First-principles data

compound & space group & system & functional & result & lab value \\
\hline
potassium chromium disulfide & R3m & - & HSE06 & computed widest gap in the density of states around E$_{F}$ 2.435 eV; computed HOMO-LUMO energy gap ΔE$_{HL}$ 2.435 eV; max. atomic spin moment m$_{s}$ 3.098 Bohr magnetons & KCrS2 (R-3m): ordered moment = 3.04 μB (for Cr, powder neutron diffraction) \\
AlAsSe$_{3}$ & C2/m & - & DD-RSH-CAM & computed widest gap in the density of states around E$_{F}$ 1.719 eV; computed HOMO-LUMO energy gap ΔE$_{HL}$ 1.719 eV & - \\
AlGeTe$_{3}$ & - & sheet & HSEsol & computed widest gap in the density of states around E$_{F}$ 1.880 eV; computed HOMO-LUMO energy gap ΔE$_{HL}$ 1.880 eV & - \\
double perovskite strontium aluminum tantalate & Fm$\bar{3}$m & - & sX-LDA & computed widest gap in the density of states around E$_{F}$ 4.788 eV; computed HOMO-LUMO energy gap ΔE$_{HL}$ 4.788 eV & - \\